DFT-PBEsol predicts that CoNiCu2 intermetallic (Pmm2) (+1% uniaxial strain parallel to [001]) has a total magnetic moment per atom of 0.5 Bohr magnetons per atom.